Relaxed structures from a DFT study of Si on Hf's site next to Sr on Hf's site in HfO2 (Pca21)

They can include metastable forms and reference structures, such as a clean host or a free molecule. Learned potentials proposed many of the starting structures, and made any amorphous part.

A periodic cell (Hf46O96SiSr, charge -2), relaxed in HSE06:
144
Lattice="-5.245 -10.0681 5.0615 -5.245 5.0341 -10.1229 5.245 -5.0341 -10.1229" pbc="T T T"
Hf -0.178 -1.157 -17.716
O -1.369 0.224 -16.452
O -1.456 -4.863 -16.448
O -3.317 -2.899 -15.857
O -0.713 -2.187 -15.937
Hf -2.446 -6.211 -15.18
Hf 0.181 -3.857 -15.243
Hf -2.486 -1.136 -15.208
O -3.801 -5.226 -13.908
O -1.118 -4.906 -13.937
O -3.808 -0.258 -13.864
O -1.2 0.154 -13.941
O -4.534 -7.891 -13.363
O -1.913 -7.223 -13.37
O 0.747 -2.975 -13.401
O -1.872 -2.223 -13.393
O -4.537 -2.893 -13.338
Hf 2.519 -3.91 -12.731
Hf -0.158 -1.22 -12.682
Hf -2.81 1.16 -12.657
Hf -2.796 -8.905 -12.642
Hf -0.163 -6.262 -12.64
Hf -5.405 -6.208 -12.644
Hf -2.772 -3.862 -12.646
O 1.234 -5.217 -11.506
O -4.02 -10.25 -11.389
O -1.393 -9.84 -11.381
O -4.012 -5.225 -11.381
O -1.391 -4.858 -11.4
O 3.826 -4.836 -11.362
O -4.028 -0.205 -11.386
O -1.386 0.164 -11.435
O -0.708 -2.182 -10.871
O -3.307 -7.903 -10.834
O -5.877 -7.163 -10.823
O -0.691 -7.19 -10.831
O -3.315 -2.884 -10.834
O 1.923 -2.876 -10.844
O -5.937 -2.168 -10.819
O -3.262 2.115 -10.746
Hf -2.465 -1.163 -10.15
Hf -2.429 -11.227 -10.114
Hf -5.08 -8.891 -10.122
Hf 0.176 -8.891 -10.105
Hf -2.448 -6.209 -10.117
Hf 2.787 -6.208 -10.112
Hf -5.071 -3.859 -10.117
Hf 0.183 -3.845 -10.136
Hf -5.066 1.187 -10.131
O -3.841 -10.271 -8.859
O 1.371 -5.19 -8.937
O -1.237 -4.813 -8.873
O 4.022 -4.846 -8.856
O -3.853 -0.201 -8.902
O -1.251 0.165 -8.942
O -1.218 -9.854 -8.842
O -3.832 -5.228 -8.847
O -6.435 -4.828 -8.832
O -6.463 0.215 -8.844
O -1.934 -12.209 -8.274
O -4.539 -7.9 -8.303
O 0.693 -7.884 -8.298
O -7.131 -7.219 -8.315
O -1.917 -7.218 -8.337
O 3.302 -7.185 -8.299
O -4.543 -2.862 -8.283
O -7.167 -2.167 -8.313
O -1.948 -2.162 -8.303
O -4.55 2.218 -8.35
O 0.643 -2.831 -8.237
Hf -0.172 -11.238 -7.59
Hf -2.792 -8.897 -7.599
Hf 2.441 -8.875 -7.57
Hf -5.426 -6.214 -7.569
Hf -0.18 -6.184 -7.571
Hf -2.808 -3.867 -7.611
Hf -8.037 -3.848 -7.579
Hf 2.414 -3.838 -7.577
Hf -5.41 -1.142 -7.605
Hf -2.816 1.178 -7.581
Hf -0.305 -1.052 -7.536
O -4.138 -0.034 -6.469
O -1.167 0.644 -6.548
O 1.328 -5.344 -6.43
O -1.56 -4.962 -6.403
O -4.03 -10.277 -6.342
O 1.193 -10.26 -6.316
O -1.421 -9.872 -6.314
O -9.283 -5.211 -6.301
O -4.097 -5.126 -6.314
O -6.691 -4.862 -6.305
O 2.057 -2.791 -5.856
O -0.697 -12.233 -5.781
O -3.348 -7.893 -5.814
O -5.941 -7.198 -5.761
O -0.701 -7.209 -5.766
O -8.566 -2.865 -5.756
O -5.946 -2.176 -5.791
O -3.313 2.213 -5.774
O -1.174 -1.635 -5.675
O -3.332 -2.796 -5.544
Hf -2.456 -11.258 -5.059
Hf -5.072 -8.915 -5.085
Sr 0.024 -3.684 -5.074
Hf 0.157 -13.912 -5.037
Hf 0.166 -8.889 -5.041
Hf -7.708 -6.227 -5.026
Hf -2.479 -6.23 -5.032
Hf -5.135 -3.86 -5.019
Si -2.523 -1.6 -4.717
O -3.585 -0.435 -4.041
O -3.856 -10.25 -3.809
O -1.204 -9.909 -3.793
O -3.912 -5.282 -3.784
O -9.094 -5.207 -3.791
O -6.485 -4.845 -3.774
O -1.372 -4.961 -3.699
O -1.147 0.268 -3.727
O -1.891 -12.251 -3.277
O -4.544 -7.903 -3.271
O -1.898 -7.303 -3.267
O -1.916 -2.24 -3.297
O -7.174 -7.161 -3.202
O -4.559 -2.932 -3.172
O 0.758 -2.803 -2.97
Hf -2.809 -8.929 -2.525
Hf -5.427 -6.243 -2.5
Hf -0.169 -6.211 -2.543
Hf -2.819 -3.971 -2.501
Hf -0.142 -1.117 -2.491
O -1.384 -9.862 -1.262
O -4.009 -5.232 -1.253
O -4.004 -10.305 -1.244
O -1.398 -4.851 -1.222
O -3.32 -7.9 -0.733
O -3.326 -2.866 -0.706
O -0.717 -2.146 -0.696
O -5.872 -7.067 -0.585
Hf -2.424 -11.236 0.003
Hf -5.088 -8.9 -0.006
Hf -2.447 -6.224 0.027
O -3.81 -10.247 1.28
O -3.835 -5.203 1.273
O -4.511 -7.867 1.851

A periodic cell (Hf46O96SiSr, charge -2), relaxed in DD-r2SCAN (21.2% exact exchange):
144
Lattice="-5.2256 -10.0338 5.043 -5.2256 5.0169 -10.086 5.2256 -5.0169 -10.086" pbc="T T T"
Hf -0.178 -1.152 -17.653
O -1.442 -4.841 -16.391
O -1.357 0.226 -16.396
O -0.704 -2.175 -15.868
O -3.3 -2.896 -15.79
Hf 0.183 -3.849 -15.189
Hf -2.478 -1.132 -15.154
Hf -2.44 -6.187 -15.129
O -3.799 -5.215 -13.861
O -1.127 -4.88 -13.888
O -1.204 0.161 -13.892
O -3.803 -0.261 -13.819
O -4.525 -7.872 -13.303
O -1.913 -7.19 -13.312
O 0.735 -2.971 -13.342
O -4.528 -2.89 -13.281
O -1.874 -2.206 -13.332
Hf 2.506 -3.893 -12.681
Hf -2.787 -8.875 -12.598
Hf -5.387 -6.184 -12.6
Hf -0.161 -6.235 -12.6
Hf -2.762 -3.853 -12.605
Hf -0.158 -1.213 -12.637
Hf -2.8 1.153 -12.615
O 1.236 -5.205 -11.461
O -3.999 -10.222 -11.35
O -1.378 -4.835 -11.361
O -1.375 0.17 -11.397
O -1.382 -9.802 -11.343
O -3.99 -5.213 -11.343
O 3.817 -4.814 -11.322
O -4.007 -0.21 -11.349
O -3.29 -7.884 -10.784
O -0.682 -7.158 -10.785
O -5.847 -7.129 -10.772
O -3.297 -2.882 -10.786
O 1.919 -2.873 -10.791
O -5.91 -2.153 -10.77
O -0.699 -2.165 -10.82
O -3.245 2.101 -10.697
Hf -2.424 -11.187 -10.08
Hf -5.063 -8.862 -10.087
Hf 0.173 -8.862 -10.071
Hf -2.44 -6.185 -10.083
Hf 2.773 -6.182 -10.075
Hf -5.054 -3.848 -10.083
Hf 0.177 -3.834 -10.099
Hf -2.459 -1.158 -10.117
Hf -5.05 1.182 -10.099
O 1.356 -5.177 -8.903
O -3.85 -0.207 -8.874
O -1.258 0.173 -8.911
O -3.836 -10.241 -8.83
O -1.222 -9.815 -8.814
O -3.827 -5.216 -8.817
O -6.421 -4.806 -8.803
O -1.242 -4.791 -8.845
O 3.997 -4.823 -8.825
O -6.448 0.22 -8.816
O -4.53 -7.88 -8.263
O 0.684 -7.864 -8.259
O -7.114 -7.185 -8.272
O -1.916 -7.187 -8.3
O 3.282 -7.153 -8.259
O -7.149 -2.151 -8.271
O -1.948 -2.148 -8.267
O -4.541 2.202 -8.31
O -1.936 -12.159 -8.231
O -4.536 -2.859 -8.244
O 0.632 -2.828 -8.187
Hf -0.172 -11.197 -7.565
Hf -2.782 -8.868 -7.573
Hf -2.8 -3.853 -7.584
Hf -8.008 -3.838 -7.552
Hf -5.39 -1.137 -7.58
Hf -2.806 1.171 -7.559
Hf 2.432 -8.848 -7.545
Hf -5.406 -6.19 -7.544
Hf -0.18 -6.161 -7.545
Hf 2.406 -3.827 -7.548
Hf -0.305 -1.047 -7.512
O -1.157 0.65 -6.528
O 1.326 -5.33 -6.407
O -1.553 -4.943 -6.383
O -4.11 -0.046 -6.443
O -4.008 -10.247 -6.321
O 1.196 -10.231 -6.297
O -1.409 -9.833 -6.295
O -9.244 -5.2 -6.28
O -4.077 -5.115 -6.291
O -6.661 -4.84 -6.284
O -3.332 -7.874 -5.785
O 2.064 -2.795 -5.817
O -5.919 -2.162 -5.76
O -0.691 -12.183 -5.749
O -5.915 -7.166 -5.73
O -0.695 -7.178 -5.736
O -8.53 -2.864 -5.724
O -3.296 2.197 -5.742
O -1.175 -1.616 -5.648
O -3.316 -2.792 -5.519
Hf -5.056 -8.886 -5.069
Sr 0.018 -3.663 -5.063
Hf 0.154 -13.867 -5.021
Hf -2.449 -11.216 -5.042
Hf 0.163 -8.861 -5.026
Hf -7.682 -6.204 -5.01
Hf -2.474 -6.206 -5.017
Hf -5.118 -3.85 -5.003
Si -2.522 -1.591 -4.699
O -3.59 -0.44 -4.021
O -3.854 -10.222 -3.796
O -1.211 -9.868 -3.782
O -3.905 -5.266 -3.772
O -9.069 -5.195 -3.78
O -6.47 -4.823 -3.763
O -1.373 -4.937 -3.692
O -1.157 0.273 -3.718
O -1.893 -12.2 -3.254
O -4.533 -7.881 -3.252
O -1.917 -2.223 -3.281
O -1.9 -7.269 -3.243
O -7.156 -7.129 -3.18
O -4.549 -2.927 -3.153
O 0.741 -2.805 -2.944
Hf -2.801 -8.901 -2.518
Hf -5.408 -6.22 -2.492
Hf -0.17 -6.187 -2.539
Hf -2.809 -3.956 -2.494
Hf -0.146 -1.112 -2.485
O -1.373 -9.823 -1.26
O -3.988 -5.22 -1.25
O -3.985 -10.279 -1.241
O -1.387 -4.83 -1.223
O -3.304 -7.882 -0.719
O -3.309 -2.862 -0.695
O -0.712 -2.13 -0.683
O -5.846 -7.037 -0.571
Hf -2.416 -11.195 0.002
Hf -5.072 -8.871 -0.005
Hf -2.44 -6.202 0.024
O -3.807 -10.219 1.274
O -3.829 -5.191 1.265
O -4.504 -7.85 1.857

A periodic cell (Hf46O96SiSr, charge -2), relaxed in r2SCAN:
144
Lattice="-5.2462 -10.0603 5.0588 -5.2462 5.0301 -10.1176 5.2462 -5.0301 -10.1176" pbc="T T T"
Hf -0.179 -1.154 -17.712
O -1.453 -4.852 -16.44
O -1.366 0.23 -16.446
O -0.706 -2.18 -15.919
O -3.311 -2.903 -15.838
Hf -2.449 -6.203 -15.177
Hf 0.181 -3.856 -15.236
Hf -2.487 -1.133 -15.205
O -3.809 -5.23 -13.902
O -1.127 -4.892 -13.929
O -3.815 -0.262 -13.862
O -1.205 0.162 -13.935
O -1.923 -7.21 -13.352
O 0.737 -2.976 -13.383
O -1.883 -2.213 -13.373
O -4.545 -7.892 -13.345
O -4.547 -2.896 -13.322
Hf 2.515 -3.905 -12.727
Hf -0.159 -1.217 -12.679
Hf -2.812 1.156 -12.657
Hf -2.798 -8.899 -12.639
Hf -0.162 -6.252 -12.641
Hf -5.408 -6.201 -12.641
Hf -2.774 -3.863 -12.646
O 1.236 -5.218 -11.498
O -4.019 -10.25 -11.384
O -1.392 -9.825 -11.375
O -4.01 -5.228 -11.376
O -1.387 -4.845 -11.395
O 3.827 -4.824 -11.358
O -4.027 -0.211 -11.383
O -1.385 0.173 -11.431
O -0.7 -2.171 -10.852
O -3.301 -7.904 -10.818
O -0.683 -7.177 -10.818
O -5.869 -7.15 -10.806
O -3.309 -2.889 -10.82
O 1.928 -2.88 -10.823
O -5.932 -2.16 -10.803
O -3.257 2.108 -10.731
Hf -2.468 -1.16 -10.152
Hf -2.431 -11.217 -10.113
Hf -5.082 -8.886 -10.122
Hf 0.175 -8.885 -10.104
Hf -2.449 -6.202 -10.117
Hf 2.784 -6.199 -10.11
Hf -5.073 -3.858 -10.116
Hf 0.179 -3.844 -10.136
Hf -5.069 1.185 -10.131
O -3.846 -10.27 -8.856
O 1.365 -5.192 -8.931
O -1.242 -4.8 -8.87
O 4.017 -4.833 -8.853
O -3.86 -0.21 -8.899
O -1.259 0.175 -8.938
O -1.222 -9.839 -8.839
O -3.838 -5.233 -8.842
O -6.442 -4.818 -8.828
O -6.468 0.223 -8.84
O -1.944 -12.192 -8.256
O -4.55 -7.901 -8.288
O 0.685 -7.883 -8.284
O -7.144 -7.206 -8.298
O -1.925 -7.207 -8.326
O 3.293 -7.172 -8.285
O -4.555 -2.867 -8.27
O -7.179 -2.158 -8.297
O -1.959 -2.153 -8.293
O -4.56 2.209 -8.335
O 0.633 -2.834 -8.209
Hf -0.173 -11.226 -7.59
Hf -2.794 -8.892 -7.6
Hf 2.442 -8.87 -7.571
Hf -5.428 -6.207 -7.569
Hf -0.181 -6.176 -7.572
Hf -2.812 -3.864 -7.611
Hf -8.04 -3.847 -7.579
Hf 2.414 -3.836 -7.577
Hf -5.412 -1.14 -7.605
Hf -2.819 1.173 -7.582
Hf -0.31 -1.051 -7.537
O -4.132 -0.046 -6.46
O -1.168 0.654 -6.545
O 1.329 -5.347 -6.427
O -1.563 -4.956 -6.401
O -4.029 -10.276 -6.34
O 1.196 -10.259 -6.314
O -1.419 -9.856 -6.312
O -9.284 -5.215 -6.298
O -4.097 -5.131 -6.309
O -6.692 -4.851 -6.301
O -0.692 -12.216 -5.766
O -3.343 -7.894 -5.802
O -0.695 -7.196 -5.752
O 2.074 -2.803 -5.837
O -5.941 -2.168 -5.777
O -3.307 2.203 -5.758
O -5.937 -7.186 -5.747
O -8.562 -2.87 -5.742
O -1.175 -1.624 -5.668
O -3.33 -2.801 -5.538
Hf -2.458 -11.246 -5.06
Hf -5.075 -8.91 -5.087
Sr 0.021 -3.674 -5.082
Hf 0.156 -13.902 -5.039
Hf 0.164 -8.884 -5.044
Hf -7.712 -6.222 -5.027
Hf -2.484 -6.224 -5.034
Hf -5.139 -3.86 -5.022
Si -2.529 -1.596 -4.714
O -3.602 -0.438 -4.032
O -3.864 -10.25 -3.807
O -1.211 -9.892 -3.792
O -3.917 -5.284 -3.782
O -9.1 -5.21 -3.79
O -6.49 -4.835 -3.772
O -1.374 -4.95 -3.701
O -1.158 0.274 -3.732
O -1.902 -12.232 -3.263
O -4.555 -7.903 -3.26
O -1.91 -7.29 -3.252
O -1.922 -2.232 -3.288
O -7.186 -7.149 -3.189
O -4.567 -2.934 -3.163
O 0.745 -2.81 -2.954
Hf -2.812 -8.926 -2.528
Hf -5.431 -6.238 -2.502
Hf -0.171 -6.204 -2.547
Hf -2.822 -3.97 -2.504
Hf -0.146 -1.114 -2.493
O -1.383 -9.848 -1.261
O -4.007 -5.235 -1.252
O -4.005 -10.309 -1.243
O -1.397 -4.84 -1.224
O -3.316 -7.902 -0.721
O -3.32 -2.868 -0.697
O -0.713 -2.136 -0.683
O -5.868 -7.057 -0.573
Hf -2.425 -11.225 0
Hf -5.09 -8.896 -0.009
Hf -2.448 -6.219 0.023
O -3.818 -10.248 1.28
O -3.839 -5.206 1.271
O -4.523 -7.87 1.863
